Computed values

Task: estimate the r2SCAN result for BrClLi$_6$O$_2$ [P4/mmm] (ε$_{biax}$ = -1% in the (001) plane).
Answer: mean electron effective mass 0.44 m_e

Q: What does rVV10 give for AlBGa$_2$N$_4$ [Cm] (P = 6 GPa)?
A: The mean electron effective mass is 0.29 m_e.

Task: estimate the LAK result for Bi$_2$FeLaO$_6$ [R3] (P = 15 GPa) (remark: doubtful).
Answer: mean electron effective mass 4.54 m_e

Q: What does PBEsol give for ordered Zr$_{0.6}$Ti$_{0.4}$O$_2$ [C2/m] (remark: doubtful)?
A: The mean electron effective mass is 2.39 m_e.

Q: What does r2SCAN give for α-MgO$_4$S (-0.75% axial strain in the [010] direction)?
A: The mean electron effective mass is 0.49 m_e.

Task: estimate the LDA result for Ge$_4$N$_4$OS [Cm] (ε$_{biax}$ = -1% in the (001) plane).
Answer: mean electron effective mass 0.30 m_e

Q: What does PBE give for ordered Sn$_{0.25}$Si$_{0.75}$C [P$\bar{4}$3m] (-1.6% axial strain in the [111] direction)?
A: The mean electron effective mass is 0.56 m_e.

Task: estimate the r2SCAN result for a sheet of Ga4SeS3 (-1.6% uniaxial strain in its plane, at right angles to a shortest lattice vector).
Answer: mean electron effective mass 0.32 m_e

Q: What does PBE+D3 give for InAl3P2As2 [R3m] (at 1 GPa)?
A: The mean electron effective mass is 0.34 m_e.

Q: What does TASK give for antifluorite K$_2$Te?
A: The mean electron effective mass is 0.39 m_e.

Q: What does LDA+U give for O$_3$SnZn [R32]?
A: The mean electron effective mass is 0.20 m_e.

Q: What does r2SCAN give for As$_6$Ga$_7$P [R3]?
A: The mean electron effective mass is 0.06 m_e.

Q: What does LDA give for Rb3CsCl3I [Pm-3m] (-1% uniaxial strain along [110])?
A: The mean electron effective mass is 0.37 m_e.

Task: estimate the r2SCAN result for Cd2Ge2N3Cl3 [R3].
Answer: mean electron effective mass 0.21 m_e

Q: What does PBE give for Ge$_3$O$_8$Ti [Immm] (remark: doubtful)?
A: The mean electron effective mass is 1.15 m_e.

Task: estimate the PBEsol result for InN$_5$Sc$_2$Y$_2$ [R3m].
Answer: mean electron effective mass 0.33 m_e

Task: estimate the LDA result for Ba$_2$O$_6$SnTi [P4/mmm] ((001) in-plane biaxial strain of +1%, no out-of-plane cell relaxation).
Answer: mean electron effective mass 0.26 m_e

Task: estimate the LDA result for MoS$_2$Se$_2$W [P$\bar{6}$m2].
Answer: mean electron effective mass 0.48 m_e

Q: What does PBE give for Pb2TiSnO6 [P4/mmm]?
A: The mean electron effective mass is 0.29 m_e.

Task: estimate the PBEsol result for Br$_3$Cl$_3$Cs$_3$Lu [R3m] (P = 1 GPa).
Answer: mean electron effective mass 0.39 m_e

Q: What does PBE give for HgIn2As2Br2 [C2]?
A: The mean electron effective mass is 0.29 m_e.

Q: What does SCAN give for O$_6$ScSr$_2$Ta [C2/m]?
A: The mean electron effective mass is 0.70 m_e.

Task: estimate the PBE result for C$_3$GeSi$_2$ [P6$_3$mc] (ε$_{biax}$ = -2.4% in the (11$\bar{2}$0) plane).
Answer: mean electron effective mass 0.41 m_e

Q: What does LDA give for AgGaSSe [I2$_1$2$_1$2$_1$]?
A: The mean electron effective mass is 0.07 m_e.